DFT results

Task: estimate the DFT (r2SCAN) result for F-43m 3C-SiC with 1.56% Al occupancy of the C site (7.6×10²⁰ cm⁻³) (periodic neutral impurities, r2SCAN lattice of the undoped host, spin-orbit coupling neglected) (remark: not checked against measurements).
Answer: shift on doping of the lowest level into which the valence band edge splits (majority spin) -0.118 eV, spectral weight of the lowest level into which the valence band edge splits (majority spin) 85 %, shift on doping of the second-lowest level into which the valence band edge splits (majority spin) 1.167 eV and spectral weight of the second-lowest level into which the valence band edge splits (majority spin) 12 %

Q: What does LAK on r²SCAN geometries give for heavily Bi-doped 4H-SiC (P6_3mc) with 6.25% substitution on the C sublattice (3.0×10²¹ cm⁻³) (charge-neutral periodic doping, hexagonal site bonded to 4 silicon atoms, cell fixed to the undoped r2SCAN lattice, dopant site symmetry 3m, no spin-orbit interaction) (remark: not checked against measurements; another form is close in energy, and other methods may prefer it; the valence band edge is ill-defined)?
A: The shift on doping of the lowest level into which the valence band edge splits (majority spin) is -0.389 eV, the spectral weight of the lowest level into which the valence band edge splits (majority spin) is 67 %, the shift on doping of the second-lowest level into which the valence band edge splits (majority spin) is 2.316 eV and the spectral weight of the second-lowest level into which the valence band edge splits (majority spin) is 20 %.

Q: What does HSE06 on r²SCAN geometries give for heavily Ge-doped 4H-SiC (P6_3mc) with 2.08% substitution on the C sublattice (1.0×10²¹ cm⁻³) (ordered array of neutral impurities on quasi-cubic (k) sites, 4 nearest-neighbor Si, pure host's r2SCAN lattice, local symmetry 3m, spin-orbit coupling neglected) (remark: not checked against measurements; another form is close in energy, and other methods may prefer it)?
A: The shift on doping of the lowest level into which the valence band edge splits is -0.306 eV, the spectral weight of the lowest level into which the valence band edge splits is 43 %, the shift on doping of the second-lowest level into which the valence band edge splits is 0.351 eV and the spectral weight of the second-lowest level into which the valence band edge splits is 52 %.

Q: What does LAK on r²SCAN geometries give for 4H-SiC:Sb (P63mc, 1.56% of C sites, [Sb] = 7.6×10²⁰ cm⁻³) (charge-neutral periodic doping, hexagonal site bonded to 4 silicon atoms, cell fixed to the undoped r2SCAN lattice, dopant site symmetry 3m, no spin-orbit interaction) (remark: not checked against measurements; another form is close in energy, and other methods may prefer it; the valence band edge is ill-defined)?
A: The shift on doping of the lowest level into which the valence band edge splits is -0.200 eV, the spectral weight of the lowest level into which the valence band edge splits is 56 %, the shift on doping of the second-lowest level into which the valence band edge splits is 0.372 eV and the spectral weight of the second-lowest level into which the valence band edge splits is 40 %.